Q: What does r²SCAN ΔSCF on r²SCAN+rVV10 geometries give for an O atom (in C7H5O2Ru; bonded to C; one of 2 alike) of the adsorbed product of the step O-H* + RuCpEt(CO)2 → O-Ru(C5H5)(CO)2* + C2H6 on α-cristobalite SiO2(101) surface with 4.9 single silanol groups per nm² (coverage 0.61 per nm²) (remark: its lab check passed, but had no case like this; the product may have lower forms)?
A: The core-level O 1s binding energy (from the vacuum level of the adsorbate-free surface, calibrated to one measured line) is 539.54 eV, the core-level O 1s binding-energy shift (relative to the substrate's own line) is 1.57 eV, the initial-state part of the O 1s shift (relative to the substrate's own line) is 2.16 eV and the final-state (screening) part of the O 1s shift (relative to the substrate's own line) is -0.59 eV.

Task: estimate the r²SCAN ΔSCF on r²SCAN+rVV10 geometries result for a surface O atom (bonded to H and 2 Al; donating an H bond to O; 2.5 Å below the adsorbate-free surface's top heavy atom) beside intact adsorbed Hf(OMe)4 on amorphous Al2O3 with a surface OH density of 7.2 nm⁻² (coverage 0.90 per nm²) (remark: its lab check passed, but had no case like this; one small patch, and a learned potential made the glass; the surface is metastable, as it has a lower form; partly dissociated, with a bond stretched by over 18%; a bond of the surface opens).
Answer: core-level O 1s binding energy (from the vacuum level of the adsorbate-free surface, calibrated to one measured line) 537.65 eV, core-level O 1s binding-energy shift (relative to the substrate's own line) 1.61 eV, initial-state part of the O 1s shift (relative to the substrate's own line) 1.05 eV and final-state (screening) part of the O 1s shift (relative to the substrate's own line) 0.56 eV

Task: estimate the r²SCAN ΔSCF on r²SCAN+rVV10 geometries result for an O atom (in C5H2F5O2; bonded to H and C, and to Ti of the surface; donating an H bond to O) of reacted hexafluoroacetylacetone (enol) (split into C5H2F5O2 (on Ti) and F (on Ti)) on bare, unpassivated (100) TiN (coverage 0.86 per nm²) (remark: its lab check passed, but had no case like this; other products may be lower).
Answer: core-level O 1s binding energy (from the Fermi level, calibrated to one measured line) 534.13 eV

Task: estimate the HSE06 ΔSCF on r²SCAN+rVV10 geometries result for an O atom (in C2H5O; bonded to C, and to Si of the surface) of reacted Si(OEt)4 (split into C6H15O3Si (on Si) and C2H5O (on Si)) on bare (100)-oriented silicon surface with asymmetric dimers in a primitive (2×2) pattern (coverage 0.85 per nm²) (remark: its lab check passed, but had no case like this; other products may be lower).
Answer: core-level O 1s binding energy (from the vacuum level of the adsorbate-free surface, calibrated to one measured line) 536.63 eV

Q: What does PBEsol ΔSCF on r²SCAN+rVV10 geometries give for a surface O atom (bonded to H and In, and to Al of the adsorbate; 0.2 Å above the adsorbate-free surface's top heavy atom) beside intact adsorbed AlMe2Cl on amorphous InGaZnO4 with a surface OH density of 6.9 nm⁻² (coverage 0.86 per nm²) (remark: its lab check passed, but had no case like this; one small patch, and a learned potential made the glass; the surface is metastable, as it has a lower form; a bond of the surface opens)?
A: The core-level O 1s binding energy (from the vacuum level of the adsorbate-free surface, calibrated to one measured line) is 537.23 eV and the core-level O 1s binding-energy shift (relative to the substrate's own line) is 2.59 eV.

Task: estimate the RPBE ΔSCF on r²SCAN+rVV10 geometries result for an O atom (bonded to 2 O) of intact adsorbed O3 on bare CoSi2(111) slab whose topmost trilayer is Si–Co–Si (coverage 0.91 per nm²) (remark: its lab check passed, but had no case like this; at best metastable, as a reacted form is lower).
Answer: core-level O 1s binding energy (from the Fermi level, calibrated to one measured line) 531.96 eV

Task: estimate the RPBE ΔSCF on r²SCAN+rVV10 geometries result for an O atom (bonded to Mo, and to Ir of the surface) of intact adsorbed MoOCl4 on Ir(111) (clean surface) (coverage 0.98 per nm²) (remark: its lab check passed, but had no case like this; partly dissociated, with a bond stretched by over 18%; at best metastable, as a reacted form is lower).
Answer: core-level O 1s binding energy (from the Fermi level, calibrated to one measured line) 530.18 eV

Q: What does r²SCAN ΔSCF on r²SCAN+rVV10 geometries give for a surface O atom (bonded to 3 Hf, and to Ta of the adsorbate; 1.0 Å below the adsorbate-free surface's top heavy atom) beside the adsorbed product of the step O-H* + TaCl5 → O-TaCl4* + HCl on hydroxylated monoclinic HfO2(-111), with 2.3 terminal OH and 2.3 bridging OH per nm² (coverage 0.76 per nm²) (remark: its lab check passed, but had no case like this; the product may have lower forms)?
A: The core-level O 1s binding energy (from the vacuum level of the adsorbate-free surface, calibrated to one measured line) is 535.51 eV, the core-level O 1s binding-energy shift (relative to the substrate's own line) is 0.30 eV, the initial-state part of the O 1s shift (relative to the substrate's own line) is 0.41 eV and the final-state (screening) part of the O 1s shift (relative to the substrate's own line) is -0.11 eV.

Task: estimate the RPBE ΔSCF on r²SCAN+rVV10 geometries result for an O atom (bonded to O, and to 2 Cu of the surface; one of 2 alike) of intact adsorbed O2 on Cu(111) (clean surface) (coverage 1.14 per nm²).
Answer: core-level O 1s binding energy (from the Fermi level, calibrated to one measured line) 530.28 eV

Task: estimate the HSE06 ΔSCF result for the mean line of the regular O atoms inside the amorphous Al2O3 in a stack of amorphous Al2O3 on cubic bixbyite In2O3(001) (remark: one small model of the interface; includes this model's interface dipole).
Answer: core-level O 1s binding energy (from the valence band maximum of bixbyite In2O3, calibrated to one measured line) 528.22 eV

Task: estimate the HSE06 ΔSCF on r²SCAN+rVV10 geometries result for an O atom (in ClMoO2; bonded to Mo, and to Zn of the surface) of the adsorbed product of the step O-H* + MoO2Cl2 → O-MoO2Cl* + HCl on hydroxylated (0001) surface of wurtzite ZnO with 5.6 bridging OH groups per nm² (coverage 0.92 per nm²) (remark: its lab check passed, but had no case like this; the slab has an unscreened polarization field; the slab's own field lowers the top's lines by roughly 0.2 eV against the substrate's; the product may have lower forms; less sure, as electrons probably drifted into a level that the hole pulls down).
Answer: core-level O 1s binding energy (from the vacuum level of the adsorbate-free surface, calibrated to one measured line) 533.61 eV and core-level O 1s binding-energy shift (relative to the substrate's own line) 0.49 eV

Task: estimate the PBEsol ΔSCF on r²SCAN+rVV10 geometries result for an O atom (bonded to C; one of 10 alike) of gaseous dimanganese decacarbonyl (Mn2(CO)10) (isolated molecule) (remark: its lab check passed, but lacked some of these elements).
Answer: core-level O 1s binding energy (from the vacuum level, calibrated to one measured line) 539.86 eV and core-level O 1s binding-energy shift (relative to O bonded to 2 H in gaseous H2O) -0.04 eV